Simulation summary

MgAl2S4 (magnesium thioaluminate), freestanding sheet
functional: HSE06@PBE
electron affinity: 2.84 eV

Mo2SSe3, freestanding sheet, uniaxially strained by +1.5% along a shortest lattice vector
functional: GGA-PBEsol
remark: doubtful
electron affinity: 3.82 eV